formula, space group, functional, remark, "energy of mixing ΔE_mix (reference states: TaNbWS6 and TaNbWSe6, both in space group Cm) [meV/atom]"
TaNbWSe2S4, Cm, r2SCAN+D3(BJ)-ATM, doubtful: it includes the strain energy of another functional's geometry, 5.481